[r2SCAN+U+rVV10] Co₂O₃ [C2/m]: net moment = 0.00 μB/atom
[r2SCAN+rVV10] LiTaMoO6 [P21212]: net moment = 0.00 μB/atom
[r2SCAN+rVV10] KSmS₂ [R-3m] (remark: 4f moments left out): net moment = 0.00 μB/atom
[r2SCAN+D4] HfMoO₄(TeO₃) [P1]: net moment = 0.00 μB/atom
[r2SCAN+rVV10] MgMnVTe₃ [P-6c2]: net moment = 0.00 μB/atom
[r²SCAN] Sr₂NiNbO₆ [I4/m] (remark: the magnetic order is undecided): net moment = 0.00 μB/atom
[r²SCAN] YAu₃ [Pmmn]: net moment = 0.00 μB/atom
[GGA-PBE] Bi2TeO6 [P21/c]: net moment = 0.00 μB/atom
[GGA-PBE] BeCN2 [P41212]: net moment = 0.00 μB/atom
[r²SCAN] LuTi₂Ga₄ [I4/mmm]: net moment = 0.00 μB/atom
[r²SCAN] LaPd2BiSb [P4/nmm]: net moment = 0.00 μB/atom
[r²SCAN] LiRh₃B [Pm-3m]: net moment = 0.00 μB/atom
[GGA-PBE] CaGe(BO3)2 [R-3]: net moment = 0.00 μB/atom
[r2SCAN+rVV10] Bi₄O₅Te [P1]: net moment = 0.00 μB/atom
[r2SCAN+rVV10] Hg2SiTe4 [I-42m]: net moment = 0.00 μB/atom
[r²SCAN] Ca₂Pd₂Cd [Immm]: net moment = 0.00 μB/atom
[r2SCAN+rVV10] AcRhPo [F-43m]: net moment = 0.00 μB/atom
[r2SCAN+D4] ordered TeI₀.₇₅Cl₀.₂₅ [P-1]: net moment = 0.00 μB/atom
[r²SCAN] CsAgTe [Pnma]: net moment = 0.00 μB/atom
[r2SCAN+U] KAcFe₂O₆ [Fm-3m]: net moment = 0.80 μB/atom
[r2SCAN+rVV10] Ni₃O₄(OH)₂ [P-1]: net moment = 0.18 μB/atom
[r2SCAN+U] Li₃Fe₂P₃O₈ [Pm]: net moment = 0.00 μB/atom
[r²SCAN] ScZrGe [Pnma]: net moment = 0.56 μB/atom
[r²SCAN] NaCrN2 [I-42d]: net moment = 0.25 μB/atom
[r²SCAN] KCu₂Cl₃ [Cmcm]: net moment = 0.00 μB/atom
[r2SCAN+rVV10] geikielite (MgTiO₃): net moment = 0.00 μB/atom
[r²SCAN] TlWSbO₆ [Ima2]: net moment = 0.00 μB/atom
[r2SCAN+U] Cs₂CoO₃ [I2₁2₁2₁]: net moment = 0.00 μB/atom
[GGA-PBE] BiF₃ [Fm-3m]: net moment = 0.00 μB/atom
[HSEsol] Tl3NbS4 [P-43m]: net moment = 0.00 μB/atom
[r2SCAN+rVV10] B₂P₃ [Cmc2₁]: net moment = 0.00 μB/atom
[r²SCAN] NaAuGa [P-62m]: net moment = 0.00 μB/atom